DFT results

Sc<sub>2</sub>HfPt<sub>2</sub> (P-3m1)
functional: PBEsol
density of states within about 0.2 eV of the Fermi level: 0.598 states/eV per atom
shear modulus (Hill average): 48.19 GPa
Young's modulus (Hill average): 129.0 GPa
elastic constant C11: 202.9 GPa
elastic constant C12: 106.0 GPa
elastic constant C13: 101.9 GPa

InSi<sub>5</sub> (P4/mmm), same cell size and shape as InAl<sub>5</sub>
functional: PBEsol
resistivity times mean free path, ρλ (along c): 10.40 10⁻¹⁶ Ω m²

InAl<sub>5</sub>N<sub>4</sub>As<sub>2</sub> (R3)
functional: TM
energy of formation: -0.66 eV per atom

c-boron monophosphide
functional: GW (G0W0 from PBE)
computed band gap: 1.99 eV
observed: band gap 2.1 eV (zincblende, 300 K)

Ca<sub>3</sub>SnSe<sub>4</sub> (P4/mmm)
functional: HSE06
computed band gap: 0.73 eV

Zr2Sn3S7Se3 (P3m1)
functional: rVV10
energy of formation: -0.88 eV per atom

TiAl7 (P2/m)
functional: PET-OMAD-S (machine-learned potential)
volume: 16.0 Å³ per atom

SrYSn<sub>4</sub> (I-4m2)
functional: HSE06
remark: without LO-TO splitting
top optical phonon: 183 cm⁻¹